First-principles data

Task: estimate the GGA-PBEsol result for Ga₂BPAs₂ (space group Imm2) (under biaxial strain of +3% in the (001) plane, other dimensions fixed) (remark: doubtful: the gap is so narrow that the bands may be inverted).
Answer: hole conductivity effective mass (directional harmonic mean) 0.143 m₀

Task: estimate the r²SCAN result for YTaN₂O (space group P4mm) (at 5 GPa).
Answer: hole conductivity effective mass (directional harmonic mean) 0.456 m₀

Q: What does r²SCAN give for ordered InP₀.₂₅As₀.₇₅ (space group Amm2) (remark: doubtful: the gap is so narrow that the bands may be inverted)?
A: The hole conductivity effective mass (directional harmonic mean) is 0.057 m₀.

Q: What does GGA-PBEsol give for Na₅BiO₅ (space group C2/m) (remark: doubtful)?
A: The hole conductivity effective mass (directional harmonic mean) is 4.329 m₀.

Task: estimate the r2SCAN+D3(BJ)-ATM result for C₅H₁₁NO₂ (space group P2₁/c) (at 6 GPa) (remark: doubtful).
Answer: hole conductivity effective mass (directional harmonic mean) 3.240 m₀

Task: estimate the rVV10 result for C₇H₇NO₃S (space group P-1).
Answer: hole conductivity effective mass (directional harmonic mean) 4.032 m₀

Q: What does r²SCAN give for wolframite-type GaNbO₄ (remark: doubtful)?
A: The hole conductivity effective mass (directional harmonic mean) is 2.133 m₀.

Q: What does GGA-PBEsol give for ordered BiTa₀.₅Nb₀.₅O₄ (space group P2/c)?
A: The hole conductivity effective mass (directional harmonic mean) is 0.687 m₀.

Q: What does TASK give for CBrN (space group R3m)?
A: The hole conductivity effective mass (directional harmonic mean) is 2.033 m₀.

Task: estimate the GGA-PBEsol result for Pb2Hg3S4Se (space group Imm2).
Answer: hole conductivity effective mass (directional harmonic mean) 0.504 m₀

Q: What does AM05 give for YSc3In2N6 (space group Amm2) (-2.4% biaxial strain in the (001) plane) (remark: doubtful)?
A: The hole conductivity effective mass (directional harmonic mean) is 0.634 m₀.

Task: estimate the GGA-PBEsol result for Ga₂Te₅ (space group I4/m) (+3% uniaxial deformation along [100], cell otherwise fixed) (remark: doubtful).
Answer: hole conductivity effective mass (directional harmonic mean) 0.398 m₀

Q: What does r²SCAN give for ordered Sn₀.₂₅Ge₀.₇₅O₂ (space group C2/m) ([100] axis strained uniaxially by +2%)?
A: The hole conductivity effective mass (directional harmonic mean) is 1.428 m₀, the elastic strain energy is 2.093 meV atom⁻¹ and the σ_uniaxial (tensile > 0) is 3.583 GPa.

Q: What does r²SCAN give for BaZr₄O₉ (space group Pmmn) (cell parameters taken from BaTi₄O₉)?
A: The hole conductivity effective mass (directional harmonic mean) is 1.573 m₀.

Task: estimate the r²SCAN result for Sr₂AuP (space group R3m) (remark: doubtful).
Answer: hole conductivity effective mass (directional harmonic mean) 1.656 m₀

Q: What does HSE06+D3(BJ) give for C₄H₂₀Cl₆Ir₂O₆ (space group P-1) (+1.6% (001) biaxial strain) (remark: doubtful)?
A: The hole conductivity effective mass (directional harmonic mean) is 7.026 m₀.